{"formula": "lanthanum aluminum germanide (LaAlGe)", "sg": "I4₁md, No. 109", "xc": "GGA-PBEsol", "electronic density of states near the Fermi level (within about 0.2 eV) [states/eV per atom]": 0.197}
{"formula": "niobium tungsten titanium carbide (Nb₂W₂TiC₅)", "sg": "P3m1, No. 156", "xc": "WC", "electronic density of states near the Fermi level (within about 0.2 eV) [states/eV per atom]": 0.511}
{"formula": "MgNb2Ni3", "sg": "P4/mmm", "case": "on the lattice of MgNb2Ir3", "xc": "r²SCAN", "electronic density of states near the Fermi level (within about 0.2 eV) [states/eV per atom]": 1.084}
{"formula": "intermetallic NbPd₂Al", "sg": "P4/mmm, No. 123", "case": "at 4 GPa", "xc": "v2-sregTM", "electronic density of states near the Fermi level (within about 0.2 eV) [states/eV per atom]": 0.582, "mean Fermi velocity ⟨v_F⟩ [10⁵ m/s]": 4.736}
{"formula": "intermetallic Ta₃Ga₂", "sg": "P4/mbm, No. 127", "xc": "GGA-PBEsol", "electronic density of states near the Fermi level (within about 0.2 eV) [states/eV per atom]": 0.320, "polycrystalline shear modulus in the Voigt-Reuss-Hill approximation [GPa]": 120.1, "modulus of elasticity (Hill average) [GPa]": 300.8, "C11 [GPa]": 352.0, "C12 [GPa]": 125.3, "C13 [GPa]": 141.0}
{"formula": "Ti4ZnCoN2", "sg": "Amm2", "case": "+1.2% biaxial strain in the (010) plane", "xc": "GGA-PBEsol", "electronic density of states near the Fermi level (within about 0.2 eV) [states/eV per atom]": 0.619, "E_strain [meV/atom]": 4.367, "mean in-plane normal stress in the tension-positive convention [GPa]": 4.861}
{"formula": "molybdenum nitride (MoN)", "sg": "P6̄2m, No. 189", "xc": "HSE06", "electronic density of states near the Fermi level (within about 0.2 eV) [states/eV per atom]": 0.607}
{"formula": "zirconium palladium nitride (Zr₂PdN)", "sg": "R3̄m, No. 166", "xc": "HSE06", "electronic density of states near the Fermi level (within about 0.2 eV) [states/eV per atom]": 0.524, "mean Fermi velocity ⟨v_F⟩ [10⁵ m/s]": 4.034}